compound, case, theory, remark, passivation reaction energy (negative if exothermic) exchanging atoms with Cl2 molecules and O2 molecules (Fermi level at mid-gap of monolayer WSe2) [eV]
an O dangling bond (backed by two Hf) with Cl in place of the O near the interface of amorphous HfO2 on monolayer WSe2, 1.1 Å into the amorphous HfO2 from interface 1, r2SCAN+rVV10, one site in one model; not checked against measurements, 1.23